Computed values

| crystal | case | theory | remark | result |
|---|---|---|---|---|
| amorphous SiO2 with 4.1 OH per nm² | reaction OH* + CF3COOH → O2CCF3* + H2O, 1.45 nm² cell | ωB97M-V//r2SCAN+rVV10 with a CCSD(T) cluster correction | r2SCAN+rVV10 missed its lab check on barriers; one patch of a glass that a learned potential made; the slab has a lower form | transition-state energy relative to the separated reactants 0.27 eV |
| a-Si3N4 with 4.3 F/nm² and 4.3 NH/nm² | reaction N-H* + HfCp(NMe2)3 → N-Hf(C5H5)(NMe2)2* + HNMe2 (HfCp(NMe2)3 = (cyclopentadienyl)tris(dimethylamido)hafnium), cell footprint 1.16 nm² | rev-vdW-DF2//r2SCAN+rVV10 | r2SCAN+rVV10 missed its lab check on barriers; crowded by its periodic images; its edge-sharing tetrahedra may be unusually reactive; one patch of a glass that a learned potential made; other bonds change too; the slab has a lower form | transition-state energy relative to the separated reactants -0.27 eV |
| non-crystalline HfO2 with 6.7 surface OH groups per square nanometer | reaction O-H* + HfCp2Cl2 → O-Hf(C5H5)Cl2* + CpH (HfCp2Cl2 = dichlorobis(cyclopentadienyl)hafnium) at a full inhibitor layer of acetylacetone (enol) (bound by Hacac + OH* → C5H7O2* + H2O; 3.3 per nm²), less one molecule per cell,, cell footprint 1.19 nm² | ωB97M-V//r2SCAN+rVV10 | not checked against measurements; from a constrained structure, not a true saddle; one patch of a glass that a learned potential made | transition-state energy relative to the separated reactants 1.97 eV; activation energy from the adsorbed state 2.75 eV; ΔE‡ shift of the TS level by the inhibitor (inhibited − uninhibited, best site on each) 2.63 eV |
| bare W(110) | reaction MoF6 → MoF5* + F* at a full inhibitor layer of acetic acid (bound by AcOH → C2H3O2* + ½ H2; 7.4 per nm²), 1.48 nm² cell | optB88-vdW//r2SCAN+rVV10 | not checked against measurements; a higher saddle may lie on the way; the inhibitors move aside, over an unknown barrier | transition-state energy relative to the separated reactants 2.23 eV; ΔE‡ shift of the TS level by the inhibitor (inhibited − uninhibited, best site on each) 4.93 eV |
| bare ruthenium(0001) | reaction [I]* + HfCp(NMe2)3 → NMe2* + [I]Hf(C5H5)(NMe2)2 (HfCp(NMe2)3 = (cyclopentadienyl)tris(dimethylamido)hafnium) at a full inhibitor layer of iodoethane (bound by EtI → C2H4* + I* + ½ H2; 2.5 per nm²), cell footprint 1.57 nm² | rev-vdW-DF2//r2SCAN+rVV10 | not checked against measurements; from a constrained structure, not a true saddle | transition-state energy relative to the separated reactants 1.75 eV; activation energy from the adsorbed state 2.49 eV |
| non-crystalline Al2O3 with 7.2 surface OH groups per square nanometer | reaction [C4H10O3P]* + Ru(tmm)(CO)3 → [C4H10O3P]Ru(tmm)(CO)2* + CO (Ru(tmm)(CO)3 = tricarbonyl(trimethylenemethane)ruthenium) at a full inhibitor layer of butylphosphonic acid (bound by BuPO3H2 + OH* → PC4H10O3* + H2O; 5.4 per nm²), cell footprint 1.11 nm² | rev-vdW-DF2//r2SCAN+rVV10 | not checked against measurements; from a constrained structure, not a true saddle; one patch of a glass that a learned potential made; the reference layer relaxed to a lower form; the slab has a lower form | transition-state energy relative to the separated reactants 3.44 eV; activation energy from the adsorbed state 3.94 eV |